compound & symmetry & case & functional & remark & result \\
\hline
β-silicon carbide & - & point defect Cu_{Si}, 3C polytype, charge +1, spin 1, about C3v symmetry, nucleus: Si with 4 C at 1.87 to 1.89 Å, 3.11 Å from the atom with the most spin, mean of 6 alike & HSE06 & - & net spin on the atom (in its Voronoi cell) 0.010 electrons; net s spin on the atom (in its PAW sphere) -0.002 electrons; net p spin on the atom (in its PAW sphere) -0.002 electrons; net d spin on the atom (in its PAW sphere) 0.009 electrons \\
first transition state in the aqueous cleavage of the Si-O bond of Si(NH2)(OH)2-OSiH3 (a cluster model of silicon oxynitride) by water (helped by NH3) & - & 3 further explicit waters, etchant at 1 mol/L, associative path; at this point: Si-O forms and H transfer & B3LYP-D4/C-PCM & - & Si-O distance (bond to the leaving group) 1.640 Å; magnitude of the imaginary frequency 149 cm-1; Si-O distance (forming bond) 2.261 Å; angle between the forming bond and the bond to the leaving group 87 degrees \\
silyl-transfer reaction ReF6 + SiHCl3 → Re(SiCl3)F5 + HF in the gas phase & - & - & ωB97M-V//ωB97X-D3(BJ) & not checked against measurements; strong spin-orbit coupling is left out & reaction enthalpy at 298 K 59.1 kJ/mol; Gibbs energy of reaction at 100 °C and 1 bar 62.5 kJ/mol; Gibbs energy of reaction at 200 °C and 1 bar 64.3 kJ/mol; Gibbs energy of reaction at 300 °C and 1 bar 66.0 kJ/mol; Gibbs energy of reaction at 400 °C and 1 bar 67.8 kJ/mol \\
germanium & - & Al_{Ge}-In_{Ge} complex, net spin 1 μB at charge -1 and 0 μB at charge -2 & DD-r²SCAN & the pair isn't bound at some charges & mass-weighted displacement ΔQ between the charge states (-1/-2) 2.20 amu^½ Å; largest displacement of an atom between the charge states (-1/-2) 0.10 Å \\
the reaction H2O* → OH* + H* on Mo(110) precovered with 8.9 Cl per nm² & - & 1.12 nm² cell & rev-vdW-DF2 & this method missed its lab check on clean surfaces' barriers; the barrier may be too high, as the path starts above the reactants' lowest state; the layer rearranges into a higher form than its reference, and a lower one may exist & activation barrier from the adsorbed reactant 1.01 eV; energy of the transition state relative to the gas-phase reactant 0.85 eV \\
α-tin monoxide & P4/nmm & N_{O}-V_{O} complex, charge +1, atom: O with 4 Sn at 2.15 to 2.42 Å, 2.4 Å from the defect & r²SCAN ΔSCF & such values missed their lab check & core-level O 1s binding-energy shift (relative to the perfect crystal) 0.19 eV; initial-state part of the O 1s shift (relative to the perfect crystal) 0.34 eV; final-state (screening) part of the O 1s shift (relative to the perfect crystal) -0.15 eV \\
the reaction Co(Me-amd)2(g) → Co(s) + C2H4(g) + C2H2(g) + 4 HCN(g) + 4 H2(g) & - & Me-amd: N,N'-dimethylacetamidinate & r²SCAN+rVV10//rev-vdW-DF2 & this method missed its lab check, putting depositions too far uphill & electronic reaction energy 10.03 eV; reaction free energy with each gas at 1 bar (200 °C) 2.73 eV; reaction free energy with each gas at 1 bar (300 °C) 1.48 eV; reaction free energy with each gas at 1 bar (400 °C) 0.22 eV \\
hydroxylated (-111) surface of monoclinic HfO2, bearing 2.3 terminal and 2.3 bridging OH groups per square nanometre & - & reaction O-H* + SiMe2(NMe2)2 → O-SiMe2(NMe2)* + HNMe2 (first ligand exchange), 1.31 nm² cell & RPBE//r²SCAN+rVV10 & r2SCAN+rVV10 missed its lab check on barriers; a higher saddle may lie on the way; a lower path may exist; the barrier may be largely the molecule's release from another site & activation barrier (largest rise from a minimum to a saddle) 0.53 eV \\